Computed values

Within r2SCAN shifted to the HSE06 gap, U3RhRb2O12 [R-3m] is found to have a refractive index perpendicular to the c axis at 589 nm of 2.34 and a refractive index n in the crystallographic c direction at λ = 589 nm of 2.18.
C15H10N2O [P-1] was studied in r2SCAN+rVV10 shifted to the HSE06 gap, where its refractive index at 589 nm nearly normal to the bc plane equals 1.70, its refractive index at 589 nm in a direction 43° from the b axis equals 1.83 and its principal refractive index at 589 nm (axis inclined 41° to c) equals 2.15.
Mg5Rb2As4 [Cmcm] was studied in r2SCAN+rVV10 shifted to the HSE06 gap, where its n (E ∥ a, λ = 589 nm) equals 3.07, its refractive index nb at 589 nm equals 3.13 and its refractive index n in the crystallographic c direction at λ = 589 nm equals 3.10.
TaKS4 [C2/c] was studied in r2SCAN+rVV10 shifted to the HSE06 gap, where its refractive index at 589 nm nearly normal to the bc plane equals 2.78, its refractive index nb at 589 nm equals 2.81 and its principal refractive index at 589 nm (axis inclined 3° to c) equals 3.55.
Ca2Bi2O2Se3 [C2/m] was studied in r2SCAN shifted to the HSE06 gap + spin-orbit coupling, where its principal refractive index at 589 nm (axis inclined 8° to c) equals 2.72, its refractive index nb at 589 nm equals 4.83 and its refractive index at 589 nm nearly normal to the bc plane equals 5.25.
BeZnGe2As4 [I-42m] was studied in r2SCAN shifted to the HSE06 gap, where its refractive index perpendicular to the c axis at 589 nm equals 3.93 and its refractive index n in the crystallographic c direction at λ = 589 nm equals 4.14.
Within r2SCAN shifted to the HSE06 gap, Sr3BN3 [P4/mmm] is found to have a refractive index perpendicular to the c axis at 589 nm of 2.21 and a refractive index n in the crystallographic c direction at λ = 589 nm of 3.02.
Within r2SCAN+U shifted to the HSE06 gap, Ni2FeSbO6 [R3] is found to have a refractive index perpendicular to the c axis at 589 nm of 2.21 and a refractive index n in the crystallographic c direction at λ = 589 nm of 2.18.
Within r2SCAN shifted to the HSE06 gap, SrSeO3 [P21/m] is found to have a principal refractive index at 589 nm (axis inclined 16° to c) of 1.77, a refractive index nb at 589 nm of 1.89 and an index of refraction at 33° to the a-axis for a wavelength of 589 nm of 1.93.
C11H9Cl2NO2 [P-1] was studied in r2SCAN+rVV10 shifted to the HSE06 gap, where its refractive index at 589 nm in a direction 29° from the b axis equals 1.53, its principal refractive index at 589 nm (axis inclined 37° to c) equals 1.87 and its index of refraction at 41° to the a-axis for a wavelength of 589 nm equals 2.15.
Within r2SCAN+rVV10 shifted to the HSE06 gap, Sn2PuInCl8 [P-1] is found to have a refractive index at 589 nm nearly normal to the bc plane of 1.95, a refractive index at 589 nm in a direction 29° from the b axis of 1.98 and a principal refractive index at 589 nm (axis inclined 23° to c) of 2.02.
TcK3O5 [P3121] was studied in r2SCAN shifted to the HSE06 gap, where its refractive index perpendicular to the c axis at 589 nm equals 2.05 and its refractive index n in the crystallographic c direction at λ = 589 nm equals 2.02.
Within r2SCAN+U+rVV10 shifted to the HSE06 gap, C6H12K2MnN8O16 [P-1] is found to have an index of refraction at 37° to the a-axis for a wavelength of 589 nm of 1.49, a RI at 589 nm (⊥ ac plane) of 1.95 and a principal refractive index at 589 nm (axis inclined 48° to c) of 2.28.
C5H5BrClN [Pca21] was studied in r2SCAN+rVV10 shifted to the HSE06 gap, where its n (E ∥ a, λ = 589 nm) equals 1.79, its refractive index nb at 589 nm equals 1.73 and its refractive index n in the crystallographic c direction at λ = 589 nm equals 2.07.
InNaK2Sb2 [Cmce] was studied in r2SCAN+rVV10 shifted to the HSE06 gap, where its n (E ∥ a, λ = 589 nm) equals 4.07, its refractive index nb at 589 nm equals 3.58 and its refractive index n in the crystallographic c direction at λ = 589 nm equals 3.88.
OsNpCsO6 [Imma] was studied in r2SCAN shifted to the HSE06 gap, where its n (E ∥ a, λ = 589 nm) equals 4.06, its refractive index nb at 589 nm equals 2.85 and its refractive index n in the crystallographic c direction at λ = 589 nm equals 2.99.
PaAcSr2O6 [P21/c] was studied in r2SCAN shifted to the HSE06 gap, where its index of refraction at 589 nm almost perpendicular to the ab-plane equals 1.90, its refractive index nb at 589 nm equals 1.92 and its index of refraction at 6° to the a-axis for a wavelength of 589 nm equals 1.93.
RaGdAgS3 [C2/m] was studied in r2SCAN+rVV10 shifted to the HSE06 gap, where its refractive index at 589 nm normal to the bc plane equals 2.57, its refractive index n in the crystallographic c direction at λ = 589 nm equals 2.61 and its refractive index nb at 589 nm equals 2.65.
Sc3Tl2KF12 [R-3m] was studied in r2SCAN shifted to the HSE06 gap + spin-orbit coupling, where its refractive index perpendicular to the c axis at 589 nm equals 1.56 and its refractive index n in the crystallographic c direction at λ = 589 nm equals 1.62.
Sr2HfMoO6 [P21/c] was studied in r2SCAN+U shifted to the HSE06 gap, where its index of refraction at 45° to the a-axis for a wavelength of 589 nm equals 1.81, its index of refraction at 589 nm almost perpendicular to the ab-plane equals 1.93 and its refractive index at 589 nm in a direction 45° from the b axis equals 2.26.
KNaMnH9 [Pnma] was studied in r2SCAN shifted to the HSE06 gap, where its n (E ∥ a, λ = 589 nm) equals 1.80, its refractive index nb at 589 nm equals 1.79 and its refractive index n in the crystallographic c direction at λ = 589 nm equals 1.79.
Within r2SCAN+rVV10 shifted to the HSE06 gap, Ac2PbI2 [R-3m] is found to have a refractive index perpendicular to the c axis at 589 nm of 2.96 and a refractive index n in the crystallographic c direction at λ = 589 nm of 3.84.
Within r2SCAN+U shifted to the HSE06 gap, monoclinic WO2 [P21/c] is found to have an index of refraction at 589 nm almost perpendicular to the ab-plane of 2.17, a refractive index nb at 589 nm of 2.30 and an index of refraction at 6° to the a-axis for a wavelength of 589 nm of 3.45.
MnCu2Ac3O9 [P-3m1] was studied in r2SCAN+U shifted to the HSE06 gap, where its refractive index perpendicular to the c axis at 589 nm equals 2.18 and its refractive index n in the crystallographic c direction at λ = 589 nm equals 3.16.
Within r2SCAN+rVV10 shifted to the HSE06 gap, MgMn2O8 [P-3m1] is found to have a refractive index perpendicular to the c axis at 589 nm of 2.55 and a refractive index n in the crystallographic c direction at λ = 589 nm of 2.59.
SrCd2UO6 [R3] was studied in r2SCAN shifted to the HSE06 gap, where its refractive index perpendicular to the c axis at 589 nm equals 2.07 and its refractive index n in the crystallographic c direction at λ = 589 nm equals 2.03.
Within r2SCAN shifted to the HSE06 gap, Ba4SrAu2O8 [I4/mmm] is found to have a refractive index perpendicular to the c axis at 589 nm of 2.25 and a refractive index n in the crystallographic c direction at λ = 589 nm of 2.00.
Within r2SCAN+rVV10 shifted to the HSE06 gap, MnSr2As2 [Ibam] is found to have a n (E ∥ a, λ = 589 nm) of 3.72, a refractive index nb at 589 nm of 3.71 and a refractive index n in the crystallographic c direction at λ = 589 nm of 4.06.
RhPbRb2Cl8 [P-1] was studied in r2SCAN+rVV10 shifted to the HSE06 gap, where its refractive index at 589 nm in a direction 8° from the b axis equals 1.21, its index of refraction at 13° to the a-axis for a wavelength of 589 nm equals 1.98 and its principal refractive index at 589 nm (axis inclined 26° to c) equals 2.10.
Ba4GaSbO8 [Cmmm] was studied in r2SCAN shifted to the HSE06 gap, where its n (E ∥ a, λ = 589 nm) equals 1.98, its refractive index nb at 589 nm equals 2.01 and its refractive index n in the crystallographic c direction at λ = 589 nm equals 1.98.
Sr4GeSi [R-3m] was studied in r2SCAN shifted to the HSE06 gap, where its refractive index perpendicular to the c axis at 589 nm equals 3.88 and its refractive index n in the crystallographic c direction at λ = 589 nm equals 3.89.
KRhTe2 [P-3m1] was studied in r2SCAN+rVV10 shifted to the HSE06 gap, where its refractive index perpendicular to the c axis at 589 nm equals 4.92 and its refractive index n in the crystallographic c direction at λ = 589 nm equals 2.91.